First-principles data

clean RuAl(110) surface after uptake of 16.0 H atoms/nm², surface area of 1.00 nm² per cell by RPBE//r2SCAN+rVV10 (remark: r2SCAN+rVV10 missed its lab check on level shifts; r2SCAN+rVV10's magnetism here may be an artefact) -> work function Φ 4.80 eV, work function change relative to the unmodified surface 0.22 eV
Ta2AlC MAX phase [P63/mmc], r2SCAN structure by DFT (PBEsol) -> ρ₀λ product along a (constant mean free path approximation) 10.0 ×10⁻¹⁶ Ω m², product of bulk resistivity and electron mean free path for current along c, with constant mean free path 43.2 ×10⁻¹⁶ Ω m², resistivity-mean free path product ρλ in the constant-λ approximation (from the orientationally averaged conductivity) 13.5 ×10⁻¹⁶ Ω m²
surface reaction MoO$_2$Cl$_2$(ads) + SiI$_3$(ads) → MoO$_2$Cl(ads) + SiClI$_3$(ads) on Si-terminated Mo$_3$Si(110) by optB88-vdW//rev-vdW-DF2 (remark: this method puts whole depositions too far uphill) -> reaction energy with each species adsorbed separately 0.11 eV
HfO$_2$ in the tetragonal P42/nmc phase with 12.5% indium and 12.5% niobium substitution on the cation sublattice, fully relaxed Hf$_{24}$In$_4$Nb$_4$O$_{64}$ supercell, one special quasi-random structure by DFT-LDA (remark: the same calculation in r2SCAN+rVV10 missed its lab check; the tetragonal cell is distorted, and is tetragonal only on average) -> relative energy with respect to the ferroelectric Pca2_1 phase 49.9 meV per formula unit
the reaction Cu(iPr-amd)* + H* → Cu* + HiPr-amd* on Al-terminated θ-CuAl2(001), HiPr-amd: N,N'-diisopropylacetamidine, iPr-amd: N,N'-diisopropylacetamidinate by optB88-vdW//rev-vdW-DF2 (remark: this method puts whole depositions too far uphill; the surface itself rearranges) -> reaction energy with each species adsorbed separately 0.08 eV
a-InGaZnO (In:Ga:Zn = 2:1:1), Zn atom (bonded to 4 O; 3.53 Å from the defect) at an O vacancy (charge 0; the missing O was bonded to 2 In, 1 Ga and 1 Zn; nearest metals Zn at 1.4 Å, In at 2.3 Å, In at 2.4 Å, Ga at 2.4 Å and Zn at 3.5 Å) by DFT (r2SCAN) (remark: not checked against measurements; a learned potential made the glass; it may ionize in a larger cell; with the core hole its sign may differ) -> initial-state zinc 1s core-electron binding energy minus its mean value in the film without defects -0.03 eV, initial-state Zn 1s core-level binding energy shift relative to the same atom in the defect-free structure 0.15 eV
amorphous In-Ga-Zn oxide (In:Ga:Zn = 1:3:2), Zn atom (neighbours O at 2.01, 2.02, 2.06 and 2.23 Å; H at 1.78 Å; nearest metal In at 2.97 Å; 1.78 Å from the defect) at interstitial H (charge -1; as H on metal; nearest metals Zn at 1.8 Å, In at 1.9 Å, Ga at 2.7 Å, In at 3.2 Å and Ga at 3.2 Å) by HSE06 ΔSCF on r2SCAN geometries (remark: not checked against measurements; a learned potential made the glass; usually not the lowest form at this charge; without the cell's charged background, about 0.2 eV higher per unit of positive charge) -> Zn 2p XPS binding energy shift vs. the mean over Zn atoms in the defect-free film -0.42 eV
bare W(110), reaction [S]* + Mo(PhEt)2 → [S]Mo(PhEt)* + PhEt (Mo(PhEt)2 = bis(ethylbenzene)molybdenum) at a full inhibitor layer of butanethiol (bound by BuSH → C4H9* + S* + ½ H2; 2.7 per nm²), 1.48 nm² cell, gas at 10 Pa by transition-state theory on rev-vdW-DF2//r2SCAN+rVV10 (remark: not checked against measurements; a structure isn't fully relaxed; from a constrained structure, not a true saddle; with estimated vibrations) -> log10 of the net turnover frequency in s⁻¹ at 150 °C, neglecting competing reactions -20.2, log10 of the net turnover frequency in s⁻¹ at 250 °C, neglecting competing reactions -17.0, log10 of the net turnover frequency in s⁻¹ at 350 °C, neglecting competing reactions -14.7
hydroxylated alpha-Al$_2$O$_3$ (0001) carrying 15.3 × 10¹⁴ bridging OH/cm², band of the symmetric C-H stretch of CH3 bonded to C (2 modes per cell) at the reacting site after the step O-H* + Hf(MeCp)2Me(OMe) → O-Hf(MeCp)2(OMe)* + CH4, in-plane cell area of 1.4 nm² by DFT (PBEsol) (remark: not checked against measurements; the product may have lower forms; rough, from few k-points) -> IR intensity per cell summed over both in-plane directions 110 km/mol
reaction Co(Cp)* + H* → Co* + CpH* on Co/Si-terminated CoSi(100) by rev-vdW-DF2 (remark: the saddle is only one stage's, and another may be higher; DFT didn't follow the whole path) -> length of the breaking Co-C bond in the transition state 2.90 Å, length of the forming C-H bond in the transition state 1.11 Å, magnitude of the imaginary frequency at the transition state in the rigid-slab approximation 84 cm⁻¹, net QTAIM charge on the adsorbate in the transition state -0.88 e, E$_{ZPE}$(TS) − E$_{ZPE}$(IS) 0.04 eV
a-InGaZnO (In:Ga:Zn = 10:1:1), O atom (bonded to 3 In; 2.77 Å from the defect) at interstitial H (charge -1; as H on metal; nearest metals In at 1.8 Å, In at 2.7 Å, In at 2.7 Å, In at 3.1 Å and In at 3.1 Å) by HSE06 on r2SCAN geometries (remark: such values missed their lab check; a learned potential made the glass; usually not the lowest form at this charge) -> oxygen-17 quadrupolar coupling C_Q 5.12 MHz
gas-phase reaction BMeF2 → BMeF + F by a collision-limit estimate on r2SCAN-D4//PBE0-D3(BJ) (remark: not checked against measurements) -> log10 of an upper bound on the high-pressure rate constant in s⁻¹ at 200 °C -59.9, log10 of an upper bound on the high-pressure rate constant in s⁻¹ at 300 °C -46.4, log10 of an upper bound on the high-pressure rate constant in s⁻¹ at 400 °C -36.9
gas-phase dissociation AuMe(N2)⁺ → Au(N2)⁺ (rearranged) + CH3 by ωB97M-V//ωB97X-D3(BJ) (remark: not checked against measurements) -> dissociation energy (T = 0 K) 1.99 eV
In$_2$O$_3$ with an amorphous structure, In atom (bonded to 6 O at 2.11 to 2.52 Å), undefected host, quenched structure no. 4 by DFT (r2SCAN) (remark: such values missed their lab check, which had only other elements; a learned potential made the glass) -> nuclear quadrupole interaction constant C_Q(¹¹⁵In) -185 MHz, asymmetry parameter η of the electric field gradient tensor 0.57
layer of CH$_3$ adsorbed on the silicon-terminated (021) face of ZrSi$_2$ (indexed with c < a < b), in-plane cell area 0.92 nm² by optB88-vdW//rev-vdW-DF2 (remark: not checked against measurements; the surface itself rearranges; at best metastable in rev-vdW-DF2; may be far too high, as forms that rebuild the surface were set aside) -> average adsorption energy per adsorbate at a coverage of 12.0 nm⁻² (negative if bound) -1.73 eV
wurtzite-structure GaN containing 8.33 at.% calcium and 8.33 at.% germanium relative to total cations, fully relaxed Ga$_{40}$Ca$_4$Ge$_4$N$_{48}$ supercell, one special quasi-random structure by DFT-LDA (remark: the same calculation in HSE06 missed its lab check) -> theoretical band gap (counting any defect levels) 1.5 eV